{"formula": "dissociation of adsorbed CH2CHCH2 into adsorbed CH2CHCH and H on Ru(0001)", "xc": "optB88-vdW//rev-vdW-DF2", "remark": "the same calculation in rev-vdW-DF2 missed its lab check", "transition-state energy relative to the adsorbed reactant [eV]": 0.38}
{"formula": "HF(ads) on Si-terminated TiSi2(111), C54 phase", "xc": "detailed balance with unit sticking on optB88-vdW//rev-vdW-DF2", "remark": "the same calculation in rev-vdW-DF2 missed its lab check on binding energies", "log10 of the desorption rate constant in s⁻¹ at 200 °C": 11.7, "log10 of the desorption rate constant in s⁻¹ at 300 °C": 12.0, "log10 of the desorption rate constant in s⁻¹ at 400 °C": 12.1}
{"formula": "Ga2O3 with an amorphous structure", "case": "O atom (of a hydroxyl; neighbours Ga at 1.95 Å (which has 5 O), Ga at 1.96 Å (5 O); H at 0.975 Å; 0.98 Å from the defect) at interstitial H (charge +1; as a hydroxyl; nearest metals Ga at 2.3 Å, Ga at 2.4 Å, Ga at 2.5 Å, Ga at 2.7 Å and Ga at 3.1 Å), spectral broadening 1 eV, measured ZnO peak used as the energy calibration standard", "xc": "LAK with a full core hole on r2SCAN geometries", "remark": "such values missed their lab check; a learned potential made the glass", "rising-edge energy at 0.25 Mb in the O K-edge absorption spectrum [eV]": 534.25, "absorption-weighted mean photon energy ⟨E⟩ at the O K edge from 528 to 548 eV [eV]": 539.77, "O K-edge XANES peak energy (peak 1 of 2) [eV]": 536.1, "position of the 2nd of 2 oxygen K-edge absorption peaks [eV]": 539.2}
{"formula": "adsorbed CH4 on Si-terminated NbSi2(10-12)", "xc": "rev-vdW-DF2", "adsorption-induced change in zero-point energy [eV]": 0.02, "net adsorbate charge (Bader partitioning of the electron density) [e]": -0.02, "adsorption-induced work function shift Δφ for a surface area of 1.53 nm² per adsorbate [eV]": -0.02, "highest harmonic wavenumber of the adsorbate [cm^-1]": 3056}
{"formula": "gaseous (hexafluoroacetylacetonato)(vinyltrimethylsilane)copper (Cu(hfac)(vtms))", "case": "F atom (bonded to C; one of 6 alike), isolated gas-phase molecule", "xc": "r2SCAN+rVV10", "d_F-C [angstrom]": 1.34}
{"formula": "zinc-blende AlP", "sg": "F-43m", "case": "interstitial O, charge -2, no free-carrier scattering, 1e20 defects/cm³", "xc": "HSE06 (partly with r2SCAN force constants) + T-matrix and Boltzmann transport", "remark": "the same calculation in r2SCAN missed its lab check on dopants that give free carriers; the defect's scattering is probably a little low", "reduction in lattice thermal conductivity at room temperature [%]": 53, "additional thermal resistivity at room temperature [m K/kW]": 11}
{"formula": "dissociation of AlH2(NCO)⁺ into AlH2 and NCO⁺ in the gas phase", "xc": "ωB97M-V//ωB97X-D3(BJ)", "remark": "not checked against measurements", "dissociation energy at 0 K [eV]": 6.52}
{"formula": "CH3 adsorbed on hydroxylated m-ZrO2(-111), 4.5 bridging OH nm⁻²", "case": "molecular adsorption, coverage 0.75 nm⁻²", "xc": "r2SCAN+rVV10", "remark": "not checked against measurements", "adsorption energy (negative if bound) [eV]": -0.42}
{"formula": "amorphous SiO2 with 4.1 OH/nm²", "case": "reaction O-H* + RuO4 → O-RuO3(OH)* at a full inhibitor layer of pivalic acid (bound by tBuCOOH + OH* → C5H9O2* + H2O; 2.8 per nm²), surface cell area 1.45 nm², p = 10 Pa", "xc": "transition-state theory on rev-vdW-DF2//r2SCAN+rVV10", "remark": "not checked against measurements; one patch of a glass that a learned potential made; the product can fall back, so it assumes a further step that takes 1 s; the slab has a lower form; with estimated vibrations", "log10(net TOF / s⁻¹) at 150 °C, without competing reactions": -22.1, "log10(net TOF / s⁻¹) at 250 °C, without competing reactions": -20.2, "log10(net TOF / s⁻¹) at 350 °C, without competing reactions": -18.9}
{"formula": "indium gallium zinc oxide", "sg": "P2/m, #10", "case": "complex of a native O interstitial and Hf substituting for In (O(i)–Hf(In)), Ga and Zn ordered in rows, charge +2, spin 1/2, on the In site with 6 O at a mean 2.19 Å, about Cs symmetry, nucleus: O with 1 O at 1.32 Å and 2 In at 2.26 to 2.27 Å, part of the defect, 1.32 Å from the atom with the most spin", "xc": "DFT-HSE06", "N_p↑ − N_p↓ in the atom's PAW sphere [electrons]": 0.322}
{"formula": "amorphous Si3N4 with 4.3 NH2 and 4.3 NH per nm²", "case": "reaction Ru(tmm)(CO)3 → Ru(tmm)(CO)2* + CO (Ru(tmm)(CO)3 = tricarbonyl(trimethylenemethane)ruthenium) at a full inhibitor layer of butanoic acid (bound by nPrCOOH + NH2* → C4H7O2* + NH3; 4.3 per nm²), less one molecule per cell,, 1.16 nm² cell, gas at 10 Pa", "xc": "transition-state theory on HSE06-D3(BJ)//r2SCAN+rVV10", "remark": "not checked against measurements; its edge-sharing tetrahedra may be unusually reactive; one patch of a glass that a learned potential made; the slab has a lower form; with estimated vibrations", "log10(net TOF / s⁻¹) at 150 °C, without competing reactions": -20.8, "log10(net TOF / s⁻¹) at 250 °C, without competing reactions": -16.9, "log10(net TOF / s⁻¹) at 350 °C, without competing reactions": -14.2}
{"formula": "m-ZrO2 (space group P21/c) with substitutional Sc at 3.12% of cation sites and Cl at 1.56% of anion sites", "case": "σ = 0, single SQS configuration, Zr31ScO63Cl", "xc": "DFT (LDA)", "remark": "not checked against measurements", "ε_∞ (mean)": 5.35}
{"formula": "thermal ALD of Mo on Mo(110) from Mo(PhEt)2, then (CH3)2NNH2", "case": "doses: 10 Pa for 2 s then 100 Pa for 10 s, with 5 s purges, PhEt: ethylbenzene", "xc": "a mean-field microkinetic model on r2SCAN+rVV10//rev-vdW-DF2 (worse than guessing on published processes)", "remark": "this model missed its lab check; the model has no sink for the precursor's carbon, so any that stays limits growth; saturation is unsure, as dense layers rebuild the surface; no growth of Mo, with solid MoC favoured; that may be false, as this functional puts deposition too far uphill", "net Mo gain per ALD cycle at a substrate temperature of 100 °C [atoms/nm²]": 0.00}
{"formula": "the gas-phase reaction HF + Si(OH)3(Si(OH)3) → SiH(OH)3 + SiF(OH)3", "case": "second reactant: a molecular model of an oxygen vacancy, which is an Si-Si bond; surface modeled: silica", "xc": "r2SCAN-D4//ωB97X-D3(BJ)", "remark": "not checked against measurements", "Δ‡H at 298 K (singlet PES, referenced to separated reactants) [kJ mol⁻¹]": 73.4}
{"formula": "MnP-type NiSi", "sg": "Pnma", "case": "Ni on Si's site", "xc": "DFT-PBEsol", "remark": "not checked against measurements", "relaxation volume [Å^3]": -1.3, "strain derivative of the formation energy under tensile biaxial strain in the (001) plane [meV/%]": 80, "formation energy change per unit tensile strain under [100] uniaxial stress [meV/%]": -2}
{"formula": "amorphous indium gallium zinc oxide with an atomic ratio of In:Ga:Zn = 2:3:1", "case": "In atom (neighbours O at 2.01, 2.08 and 2.10 Å; nearest metal In at 3.16 Å; 1.67 Å from the defect) with the most spin in its sphere at an O vacancy (charge +1; the missing O was bonded to 3 In; nearest metals In at 1.7 Å, In at 2.2 Å, In at 2.3 Å, Ga at 3.1 Å and Zn at 3.4 Å)", "xc": "LAK on r2SCAN geometries", "remark": "not checked against measurements; a learned potential made the glass; the isotropic part lacks core polarization; this form is never the stable one in HSE06", "Fermi contact term for ¹¹⁵In [MHz]": 2880, "weakest principal hyperfine coupling to the indium-115 nucleus [MHz]": 2788, "A_mid(¹¹⁵In) (hyperfine principal value of intermediate magnitude) [MHz]": 2795, "A_max(¹¹⁵In) (hyperfine principal value of largest magnitude) [MHz]": 3059}
{"formula": "initially bare anatase TiO2(101), after replacing 0.9 O per nm² by S", "case": "reaction O(surface) + H2S(g) → S(surface) + H2O(g), 1.16 nm² cell", "xc": "rev-vdW-DF2//r2SCAN+rVV10", "remark": "not checked against measurements", "avg. reaction energy, zero to current coverage [eV]": 0.23}
{"formula": "adsorbed CoH(PF3)3 on Co(0001)", "xc": "rev-vdW-DF2", "remark": "this method missed its lab check; some starts fell apart, so it may be short-lived", "formation energy w.r.t. Co(s) + HF(g) + PH3(g) + H2(g) [eV]": -7.58}
{"formula": "gaseous InMeCl2", "case": "name: dichloro(methyl)indium", "xc": "ωB97M-V without VV10//ωB97X-D3(BJ)", "electric dipole moment [D]": 3.61}
{"formula": "Si(100)-(2×1) surface with every surface dimer terminated by one H per atom", "case": "etch step Cl2(g) → Cl (on a further Si) + Cl (on the site's own Si and its neighbour Si), with the surface's Si-Si (the named bond) parted (the first reaction of Cl2 near the Si-Si dimer bond of (*Si)2(*SiH)SiCl), A = 1.18 nm² per surface cell", "xc": "transition-state theory on r2SCAN+rVV10", "remark": "this method missed its lab check on barriers; another bond may react more easily", "log10(rate/s⁻¹) per free site, from the gas at 1 Torr and 25 °C": -0.1, "log10(rate/s⁻¹) per free site, from the gas at 1 Torr and 250 °C": 1.1, "log10(rate/s⁻¹) per free site, from the gas at 1 Torr and 600 °C": 1.9, "log10(k/s⁻¹) from the adsorbed state at 25 °C": 5.7, "log10(k/s⁻¹) from the adsorbed state at 250 °C": 8.5, "log10(k/s⁻¹) from the adsorbed state at 600 °C": 10.0}
{"formula": "the sublimation SnCl2(s) → SnCl2(g)", "case": "chain structure, space group Pnma, 4 formula units per primitive cell", "xc": "rev-vdW-DF2", "remark": "this method missed its lab check on differences between like compounds", "zero-point energy contribution to the sublimation enthalpy [kJ mol⁻¹]": -1.6}
{"formula": "diamond (carbon)", "case": "Ge substitutional (Ge(C)), neutral charge state", "xc": "DFT-r2SCAN", "distance between Ge and its 4 nearest C neighbours [angstrom]": 1.78, "longitudinal force constant Φ_L(Ge–C) for the 4 C atoms nearest to Ge [eV/Å²]": 30.4}
{"formula": "amorphous indium gallium zinc oxide with an atomic ratio of In:Ga:Zn = 5:1:3", "case": "In atom (bonded to 6 O; 3.53 Å from the defect) at an O vacancy (charge 0; the missing O was bonded to 3 In and 1 Zn; nearest metals In at 1.7 Å, In at 1.9 Å, Zn at 2.2 Å, In at 2.7 Å and In at 3.5 Å)", "xc": "DFT-r2SCAN", "remark": "such values missed their lab check, which had only other elements; a learned potential made the glass", "¹¹⁵In nuclear quadrupole coupling constant (C_Q) [MHz]": -255, "electric-field-gradient (EFG) asymmetry η": 0.56}
{"formula": "H2O on the Mo/Si-terminated (110) surface of tetragonal MoSi2", "xc": "r2SCAN+rVV10//rev-vdW-DF2", "remark": "the same calculation in rev-vdW-DF2 missed its lab check on binding energies", "harmonic Gibbs free energy of adsorption at 10 Pa and 200 °C [eV]": 0.27, "harmonic Gibbs free energy of adsorption at 10 Pa and 300 °C [eV]": 0.48, "harmonic Gibbs free energy of adsorption at 10 Pa and 400 °C [eV]": 0.69}